DFT results

ordered In0.4Al0.6P (R3m), (11-20) facet, 4.0 Å thin film by r²SCAN → specific surface energy 0.7 J m-2
Ba6Pd2Zn (P-31m), (11-20) facet, 11.8 Å thin film by GGA-PBEsol → DOS near EF (about ±0.2 eV) 0.758 states/eV per atom
Sc2ZrPd (P4/mmm), (110) surface, 7.0 Å film by HISS → DOS near EF (about ±0.2 eV) 0.964 states/eV per atom
W3MoS6Se2 (P-6m2), neutral S vacancy (site 3 of 3), 36-atom cell by HSE06 → calculated largest spacing between adjacent energy levels near the Fermi level 0.360 eV, calculated occupied-unoccupied gap 0.051 eV
Ti2Ru4PtAl3 (Cm), aluminum-site gallium (Ga_Al) (next to 3 Al, 8 Ru and 3 Ti), on 1 of 9 sublattice sites by rev-vdW-DF2 (remark: doubtful: it includes the strain energy of another functional's geometry) → energy of substitution 0.7 eV
Nb2W5C7 (P-6m2) by GGA-PBEsol → DOS near EF (about ±0.4 eV) 0.349 states/eV per atom
Ti10PdSb5 (C2), neutral antisite titanium on the antimony sublattice (Ti_Sb) (next to 2 Pd and 8 Ti), 32-atom supercell, referenced to the pure elements by GGA-PBEsol → defect formation enthalpy ΔHf 1.6 eV
InGa4As2Sb3 (Cm), neutral Ga-on-As antisite, 30-atom cell, from the pure elements by PET-OMAD-S (machine-learned potential) → defect formation enthalpy ΔHf 1.5 eV
selenious anhydride (SeO2) (Pmc21), selenium-site phosphorus (P_Se) (site 2 of 2), on 1 of 8 sublattice sites by TASK → net μ_spin per cell 0.998 μ_B, largest local spin magnetic moment μ_spin 0.311 μ_B
Ti2V3Al (Amm2) by r²SCAN → bulk modulus 145 GPa
ordered W2O3I2.5Br1.5 (P1) by LDA (remark: doubtful: it includes the strain energy of another functional's geometry) → mixing enthalpy with respect to C2/m W2O3I4 and C2/m W2O3Br4 -0.753 meV per atom
La6NSe3S2 (C2/m), (0 1 0) facet, 6.1 Å thin film by WC (remark: doubtful: it includes the strain energy of another functional's geometry) → specific surface energy 1.0 J m-2
Sn3Sb4 (P-43m), neutral native tin interstitial (Sn_i), 28-atom simulation cell, Sb-rich chemical potentials by PET-OMat-S+D3(BJ) (machine-learned potential) → defect formation enthalpy ΔHf 0.1 eV
Sr3ZnIn (Cmcm), (0 0 1) facet, 5.6 Å thin film by r²SCAN → mean distance to the closest neighbouring atom 3.262 Å, slab thickness d between the centres of the outermost atoms 3.080 Å, separation of the closest pair of atoms 3.181 Å
CsHgTlCl6 (P312) by rev-vdW-DF2 → calculated bandgap 2.1 eV
Ca6ZnGa (I4/mmm) by MACE-MPA-0 (machine-learned potential) (remark: without LO-TO splitting) → highest-frequency Γ mode without LO–TO splitting 169 cm^-1
MgScAu2Si2 (Amm2), silicon-site tin (Sn_Si), on 1 of 8 sublattice sites by r2SCAN+SOC → DOS near EF (about ±0.4 eV) 0.295 states/eV per atom
V3CrFe10 (Amm2) by GGA-PBEsol → E_f -0.1 eV/atom
YPt3Ni2 (P6/mmm), neutral nickel vacancy (V_Ni), 36-atom supercell, referenced to the pure elements by GGA-PBEsol → defect formation enthalpy ΔHf 1.0 eV
Ti4CuBi2 (I4/mcm), (1 0 0) facet, 10.5 Å thin film by HSE06 → work function Φ 4.2 eV
ScSe (P63/mmc), (11-20) surface, 3.7 Å film by PET-MAD-S 1.6 (machine-learned potential) → specific surface energy 0.8 J m-2
ordered Sc0.125In0.75Ga0.125N (Pm), neutral native indium interstitial (In_i), 32-atom supercell, referenced to the pure elements by r²SCAN (remark: doubtful: it includes the strain energy of another functional's geometry) → defect formation enthalpy ΔHf 6.7 eV
NiPbF6 (R-3), (10-10) facet, 6.0 Å thin film by r²SCAN → electron affinity χ 6.8 eV
InPd2SbBi (C2/m) by r2SCAN+SOC → DOS near EF (about ±0.4 eV) 0.352 states/eV per atom
zinc perrhenate (ZnRe2O8) (P-3m1) by HSE06+D3(BJ) → calculated bandgap 5.3 eV
Hf3MoC2Si2 (P3m1), neutral silicon vacancy (V_Si) (next to 3 Hf and 3 Mo), 32-atom supercell, referenced to the pure elements by HSE06 (remark: doubtful: it includes the strain energy of another functional's geometry) → defect formation enthalpy ΔHf 2.4 eV
KHgS (C2/m), (0 0 1) facet, 21.3 Å thin film by r²SCAN → mean distance to the closest neighbouring atom 2.842 Å, slab thickness d between the centres of the outermost atoms 18.81 Å, separation of the closest pair of atoms 2.678 Å
Ge5Si2 (Imma) by HSE06 (remark: doubtful: the k-points may have missed a band edge, or a crossing of bands) → calculated largest spacing between adjacent energy levels near the Fermi level 1.020 eV, calculated occupied-unoccupied gap 1.020 eV
YFeCrSi2 (I-4m2), (1 0 0) facet, 5.8 Å thin film by TASK → total magnetic moment per atom 1.1 μB per atom
ordered MgSn0.5Si0.5As2 (I-4), (1 0 0) facet, 12.0 Å thin film by r²SCAN → electron affinity χ 3.8 eV
ordered K1.5Na1.5Bi (P3m1), (11-20) facet, 8.4 Å thin film by PET-OMat-S (machine-learned potential) → specific surface energy 0.2 J m-2
NiAs-type titanium(II) selenide, titanium-site antimony (Sb_Ti), on 1 of 18 sublattice sites by r²SCAN → unit-cell parameter a 3.480 Å, cell length c 6.810 Å, per-atom volume change ΔV/V0 3.849 %